formula & system & theory & remark & free energy rise between the two structures that determine the ωB97M-V barrier (25 °C) [kJ mol⁻¹] \\
\hline
Ge–Ge bond-breaking reaction of NH$_4$⁺/HF$_2$⁻ with GeH(GeH$_3$)(OH)-GeH$_3$, a cluster model for germanium, in water & direct mechanism with no adduct intermediate, 3 additional explicit waters, preformed etchant complex at 1 mol/L & B3LYP-D4/C-PCM & this method missed its lab check; a lower path may exist; ωB97M-V's barriers for Ge and SiGe are far above those from measured etch rates & 154.9 \\
aqueous cleavage of the Si-C bond of SiF3-CH2SiH3 (a cluster model of SiC or SiCO) by water (helped by NH3) & 3 extra explicit H2O, [etchant] = 1 M, associative pathway & B3LYP-D4/C-PCM & this method missed its lab check & 150.9 \\